Simulation summary

With r²SCAN, we obtain for the (10-10) surface plane of trigonal strontium zincate (SrZnO2) [P3121, trigonal] (16.3 Å thick) an electron affinity χ of 1.9 eV.

With HSE06, we obtain for the (001) surface plane of monoclinic beryllium diphosphide (BeP2) [P21/c, monoclinic] (10.3 Å thick) an electron affinity χ of 4.7 eV.

Calculations on a (010)-oriented orthorhombic Cd4ZnSe2Te3 surface [Imm2, orthorhombic] (4.4 Å thick) with optB88-vdW yield an electron affinity χ of 3.7 eV.

Calculations on the (110) surface of Cs2ThH2S4 [P-1] (9.8 Å film) with r²SCAN yield an electron affinity χ of 1.8 eV.

Calculations on a free-standing 2D crystal of Hf4TiSSe9 with PBEsol+SOC yield an electron affinity χ of 5.2 eV.

With LDA, we obtain for a (010)-oriented rhombohedral CsPbAs surface [R3m, rhombohedral] (10.9 Å thick) an electron affinity χ of 2.7 eV.

With mBEEF, we obtain for a (11-20)-oriented hexagonal CsRbY2Se4 surface [P-6m2, hexagonal] (4.2 Å thick) an electron affinity χ of 2.2 eV.

With r2SCAN+D3(BJ), we obtain for a free-standing 2D crystal of hexagonal Te2Se [P63mc, hexagonal] (2-layer) (remark: doubtful) an electron affinity χ of 5.3 eV.

With N12, we obtain for a (11-20) surface slab of KZnP (approximately 8 Å thick, with Cs on the outermost K sites) an electron affinity χ of 1.6 eV.

With r2SCAN+D4, we obtain for the (010) surface of LaCO [C2/m] (7.9 Å film) an electron affinity χ of 1.5 eV.

With HISS+SOC, we obtain for the (100) surface of Hg2Zn3S4Se [I-4m2] (7.9 Å film) an electron affinity χ of 4.0 eV.

Calculations on a (010)-oriented monoclinic Sc4S5Se surface [C2/m, monoclinic] (3.7 Å thick) with r²SCAN yield an electron affinity χ of 4.4 eV.

Calculations on a free-standing 2D crystal of palladium dichloride (PdCl2) with TASK yield an electron affinity χ of 5.4 eV.

With LDA, we obtain for a sheet of Mo2S3Te [Pmc21] (2 layers) (remark: doubtful) an electron affinity χ of 5.6 eV.

With vdW-DF2, we obtain for a (100)-oriented orthorhombic CdZnS2 surface [Pna21, orthorhombic] (10.2 Å thick) an electron affinity χ of 4.7 eV.

With HSE06, we obtain for a (001)-oriented orthorhombic SrMgSn surface [Pnma, orthorhombic] (8.7 Å thick) an electron affinity χ of 2.1 eV.

Calculations on a (010)-oriented monoclinic BaSI surface [C2/m, monoclinic] (12.7 Å thick) with HSEsol+SOC yield an electron affinity χ of 2.6 eV.

Calculations on the (111) surface plane of cubic dicesium cerium hexachloride (Cs2CeCl6) [Fm-3m, cubic] (12.2 Å thick) with PBEsol yield an electron affinity χ of 5.2 eV.

With r2SCAN+D3(BJ), we obtain for a free-standing 2D crystal of monoclinic Hf3Ti2Se10 [C2/m, monoclinic] (2-layer) an electron affinity χ of 5.4 eV.

Calculations on the (110) surface of Ta2SnO6 [C2/m] (14.1 Å film) with HISS+SOC yield an electron affinity χ of 2.4 eV.

With PBEsol, we obtain for a (010) surface slab of Al2Si2O7 (slab thickness of about 12 Å, surface indexed in the ordered cell) an electron affinity χ of 3.0 eV.

Calculations on the (001) surface of Ag2S [P212121] (10.6 Å film) with PBEsol yield an electron affinity χ of 5.1 eV. Measurements on Ag2S (P21/c) find an electron affinity of 3.66 eV.

Calculations on a (11-20)-oriented trigonal MgZn3S3Se surface [P3m1, trigonal] (5.8 Å thick) with r²SCAN yield an electron affinity χ of 3.1 eV.

With r²SCAN, we obtain for a free-standing 2D crystal of monoclinic Bi3SbGa2Te9 [Cm, monoclinic] (1L) (remark: doubtful) an electron affinity χ of 4.6 eV.

Calculations on the (11-20) surface of Pb2SnSTe2 [P3m1] (11.0 Å film) with r2SCAN+rVV10+SOC yield an electron affinity χ of 4.1 eV.

Calculations on the (001) surface of CsAuTeSe2 [C2/c] (10.9 Å film) with r²SCAN yield an electron affinity χ of 3.4 eV.

Calculations on a (110)-oriented tetragonal HfWO4 surface [I41md, tetragonal] (4.8 Å thick) with r2SCAN+D3(BJ)-ATM yield an electron affinity χ of 4.2 eV.

Calculations on the (11-20) surface plane of rhombohedral cadmium(II) sulfide (CdS) [R3m, rhombohedral] (10.3 Å thick) with HSE06 yield an electron affinity χ of 4.0 eV. In experiments on CdS (P63mc), the electron affinity is 4.5 eV (approximate value).

Calculations on a (100)-oriented epsilon-HFeO2 surface (8.3 Å thick) with r2SCAN+rVV10 yield an electron affinity χ of 5.3 eV.

With HSE06, we obtain for the (11-20) surface of InGaTe [P3m1] (4.2 Å film) an electron affinity χ of 3.7 eV.

With HSE06, we obtain for a (010)-oriented monoclinic Ge3SiC surface [Cm, monoclinic] (7.3 Å thick) an electron affinity χ of 4.3 eV.

With r²SCAN, we obtain for a (010)-oriented monoclinic Ge5S2SeTe2 surface [Cm, monoclinic] (4.0 Å thick) an electron affinity χ of 4.1 eV.